Computed values

tetragonal Ba2Pt4AgSn3 (space group P-4m2) | r²SCAN | mean Bader charge (Ba): 1.34 e | mean Bader charge (Pt): -1.07 e | mean Bader charge (Ag): -0.02 e | mean Bader charge (Sn): 0.55 e
tetragonal LiPuIr (space group P4/nmm) | r²SCAN | mean Bader charge (Li): 0.84 e | mean Bader charge (Pu): 1.14 e | mean Bader charge (Ir): -1.99 e
tetragonal SrPdCuGa2 (space group I-4m2) | r²SCAN | mean Bader charge (Sr): 1.41 e | mean Bader charge (Pd): -0.84 e | mean Bader charge (Cu): -0.37 e | mean Bader charge (Ga): -0.10 e
Ni15Cu4Ge (space group P4/mmm) | r²SCAN | mean Bader charge (Ni): -0.03 e | mean Bader charge (Cu): 0.05 e | mean Bader charge (Ge): 0.21 e